DFT results

- cesium lithium cadmium oxide CsLiCdO₂ [C2/m], neutral H in an interstitial position, 30-atom cell: DFT-PBEsol (remark: doubtful) total magnetization of the cell 0.165 μB, highest spin moment of any atom 0.008 μB